First-principles data

r2SCAN predicts that a neutral O vacancy defect in B8 BaO (O-rich) has a formation energy without structural relaxation of 6.34 eV and a Δμ_tot of 0.0 μB.

r2SCAN predicts that a neutral Ge vacancy defect in Ni7Ge (space group Fm-3m, cubic) (Ge-rich) has a formation energy without structural relaxation of 2.68 eV and a Δμ_tot of 1.3 μB.

r2SCAN predicts that a neutral Mn vacancy defect in full-Heusler Co2MnSi (Mn-rich) (remark: ends as Co on Mn's site beside a vacancy of Co) has a formation energy without structural relaxation of 2.82 eV and a Δμ_tot of -1 μB.

r2SCAN+rVV10 gives a neutral Sb vacancy defect in BiSbTe3 (space group P2/m, monoclinic) (Sb-rich) a formation energy without structural relaxation of 1.70 eV.

r2SCAN+U gives a neutral Te vacancy in YCrTeO6 (space group P-31c) (Te-rich) a formation energy without structural relaxation of 12.63 eV and a Δμ_tot of 2 μB.

r2SCAN+rVV10 predicts that a neutral Ti vacancy defect in ZrTiSe4 (space group P2/m, monoclinic) (Ti-rich) has a formation energy without structural relaxation of 7.09 eV and a Δμ_tot of 0.0 μB.

r2SCAN gives a neutral P vacancy defect in SrCuP2O7 (space group P21/c, monoclinic) (site 4e at 0.33 0.19 0.01, P-rich) a formation energy without structural relaxation of 16.09 eV and a Δμ_tot of 1 μB.

r2SCAN predicts that a neutral Al vacancy defect in La5Al3 (space group I4/mcm, tetragonal) (site 8h at 0.16 0.66 0, Al-rich) has a formation energy without structural relaxation of 1.85 eV and a Δμ_tot of 0.2 μB.

r2SCAN predicts that a neutral O vacancy in Cu2MgO4 (space group I41/a) (O-rich) has a formation energy without structural relaxation of 2.60 eV and a Δμ_tot of 0.0 μB.

r2SCAN gives a neutral Ga vacancy defect in ZnGaAlO4 (space group Imma, orthorhombic) (Ga-rich) a formation energy without structural relaxation of 10.33 eV and a Δμ_tot of 3 μB.

r2SCAN gives a neutral Ba vacancy defect in double perovskite Ba2LuTaO6 (Ba-rich) a formation energy without structural relaxation of 10.39 eV and a Δμ_tot of 0.0 μB.

r2SCAN gives a neutral Cu vacancy defect in Cu2P7 (space group C2/m, monoclinic) (site 4i at 0.38 0 0.21, Cu-rich) a formation energy without structural relaxation of 1.31 eV.